crystal & symmetry & case & functional & remark & result & lab value \\
\hline
Ti2AuAl & I4/mmm & - & DFT (r2SCAN) & - & mass density 8.213 g/cm3; average distance from each atom to its closest neighbor 2.783 Å; lattice constant a 3.935 Å; c-axis length 8.347 Å; average nearest-neighbor distance at the 12-coordinate Ti site 2.840 Å & - \\
trigonal ZrTaSiSn & P3m1 & - & DFT (r2SCAN) & - & mass density 8.473 g/cm3; average distance from each atom to its closest neighbor 2.651 Å; lattice constant a 3.708 Å; c-axis length 27.58 Å; average nearest-neighbor distance at the 6-coordinate Si site 2.569 Å & - \\
orthorhombic InNaO & Pmmm & pressure: 2.5 GPa & DFT (r2SCAN) & - & mass density 5.414 g/cm3; average distance from each atom to its closest neighbor 2.245 Å; average nearest-neighbor distance at the 2-coordinate Na site 2.308 Å & - \\
tetragonal KrF$_2$ & P4$_2$/mnm & pressure: 4 GPa & r²SCAN+D3(BJ) & - & mass density 3.982 g/cm3; average distance from each atom to its closest neighbor 1.885 Å; shortest distance between krypton and a neighbouring atom 1.885 Å & KrF2 (solid) at ambient pressure: density = 3.24 g/cm³ \\
cubic SrB$_6$ & Pm$\bar{3}$m & - & DFT-PBEsol & - & mass density 3.477 g/cm3; average distance from each atom to its closest neighbor 1.890 Å; lattice constant a 4.176 Å; average nearest-neighbor distance at the 24-coordinate Sr site 3.072 Å & density = 3.44 g/cm³ (cubic, theoretical density), a = 4.193 Å \\
tetragonal ZrTa$_2$Fe$_3$ & P4/mmm & - & DFT (r2SCAN) & - & mass density 11.48 g/cm3; average distance from each atom to its closest neighbor 2.651 Å; lattice constant a 3.086 Å; c-axis length 9.427 Å; average nearest-neighbor distance at the 8-coordinate Zr site 2.794 Å & - \\
tetragonal Zr$_4$Ti$_4$Ag$_3$Hg & I4mm & - & DFT (r2SCAN) & - & mass density 7.712 g/cm3; average distance from each atom to its closest neighbor 2.868 Å; lattice constant a 4.971 Å; c-axis length 18.83 Å; average nearest-neighbor distance at the 14-coordinate Hg site 3.149 Å & - \\
rhombohedral InLaPd$_2$ & R$\bar{3}$m & - & DFT (r2SCAN) & - & mass density 8.664 g/cm3; average distance from each atom to its closest neighbor 2.832 Å; lattice constant a 4.673 Å; c-axis length 14.18 Å; average nearest-neighbor distance at the 6-coordinate In site 2.774 Å & - \\
rhombohedral Cu$_6$Ga & R$\bar{3}$m & - & DFT (r2SCAN) & - & mass density 9.013 g/cm3; average distance from each atom to its closest neighbor 2.467 Å; lattice constant a 4.063 Å; c-axis length 17.43 Å; average nearest-neighbor distance at the 14-coordinate Ga site 2.663 Å & - \\
PtNi6Au & P4/mmm & - & DFT-PBEsol & - & mass density 13.03 g/cm3; average distance from each atom to its closest neighbor 2.538 Å; lattice constant a 3.620 Å; c-axis length 7.233 Å; average nearest-neighbor distance at the 12-coordinate Pt site 2.541 Å & - \\
monoclinic CrRuFe$_2$P$_4$ & Pm & - & DFT (r2SCAN) & - & mass density 6.678 g/cm3; average distance from each atom to its closest neighbor 2.261 Å; lattice constant a 5.283 Å; b 3.095 Å; c-axis length 5.909 Å; β angle of the conventional unit cell 90.08 deg & - \\
MgAl2N & P63/mmc & - & DFT (r2SCAN) & - & mass density 2.901 g/cm3; average distance from each atom to its closest neighbor 2.275 Å; lattice constant a 2.944 Å; c-axis length 14.07 Å; average nearest-neighbor distance at the 3-coordinate Al site 2.070 Å & - \\
hexagonal NiCo$_6$Pt & P$\bar{6}$m2 & - & DFT-PBEsol & - & mass density 11.41 g/cm3; average distance from each atom to its closest neighbor 2.447 Å; lattice constant a 5.031 Å; c-axis length 4.031 Å; average nearest-neighbor distance at the 12-coordinate Ni site 2.502 Å & - \\
rhombohedral AuGaSeTe & R3m & - & rVV10 & - & mass density 7.183 g/cm3; average distance from each atom to its closest neighbor 2.594 Å; lattice constant a 4.000 Å; c-axis length 47.37 Å; average nearest-neighbor distance at the 4-coordinate Au site 2.705 Å & - \\
orthorhombic MnFe$_3$Co$_2$Pd$_4$ & Pmm2 & - & DFT (r2SCAN) & - & mass density 9.450 g/cm3; average distance from each atom to its closest neighbor 2.587 Å; lattice constant a 2.688 Å; b 3.755 Å; c-axis length 13.33 Å; average nearest-neighbor distance at the 12-coordinate Pd site 2.682 Å & - \\
trigonal InScN$_2$ & P$\bar{3}$m1 & P$\bar{3}$m1 site ordering, fraction of unlike pairs = 25% & hybrid DFT (HSE06) & - & mass density 5.575 g/cm3; average distance from each atom to its closest neighbor 2.150 Å; lattice constant a 3.723 Å; c-axis length 18.63 Å & - \\
ZrPt3S8 & P-3m1 & - & r²SCAN+D3(BJ) & - & mass density 6.639 g/cm3; average distance from each atom to its closest neighbor 2.430 Å; lattice constant a 3.575 Å; c-axis length 21.08 Å; average nearest-neighbor distance at the 6-coordinate Zr site 2.543 Å & - \\
monoclinic MoTaSe$_4$ & C2/m & - & r²SCAN+rVV10 & - & mass density 7.652 g/cm3; average distance from each atom to its closest neighbor 2.566 Å; lattice constant a 14.02 Å; b 3.419 Å; c-axis length 5.914 Å; β angle of the conventional unit cell 114.8 deg & - \\
tetragonal Ba$_2$FeTaO$_6$ & P4/mmm & P4/mmm site ordering, fraction of unlike pairs = 67% & DFT (r2SCAN) & not the ground state & mass density 7.485 g/cm3; average distance from each atom to its closest neighbor 2.172 Å; lattice constant a 5.770 Å; c-axis length 4.047 Å & - \\
tetragonal Ag$_8$Ge & I4/mmm & - & DFT (r2SCAN) & - & mass density 9.973 g/cm3; average distance from each atom to its closest neighbor 2.887 Å; lattice constant a 8.784 Å; c-axis length 4.038 Å; average nearest-neighbor distance at the 12-coordinate Ag site 2.904 Å & - \\
Ta3Bi4 & I4/mmm & - & DFT (r2SCAN) & - & mass density 12.35 g/cm3; average distance from each atom to its closest neighbor 2.982 Å; lattice constant a 3.463 Å; c-axis length 30.92 Å; average nearest-neighbor distance at the 14-coordinate Bi site 3.647 Å & - \\
hexagonal TaGe & P6$_3$/mmc & - & DFT (r2SCAN) & - & mass density 12.57 g/cm3; average distance from each atom to its closest neighbor 2.706 Å; lattice constant a 3.078 Å; c-axis length 8.165 Å; shortest distance between tantalum and a neighbouring atom 2.706 Å & - \\
Ru2SiGe & P3m1 & - & DFT (r2SCAN) & - & mass density 9.649 g/cm3; average distance from each atom to its closest neighbor 2.537 Å; lattice constant a 4.182 Å; c-axis length 10.32 Å & - \\
tetragonal Ag$_2$CuSbTe$_4$ & I$\bar{4}$ & - & DFT (r2SCAN) & - & mass density 6.044 g/cm3; average distance from each atom to its closest neighbor 2.644 Å; lattice constant a 6.382 Å; c-axis length 12.29 Å; average nearest-neighbor distance at the 4-coordinate Sb site 2.811 Å & - \\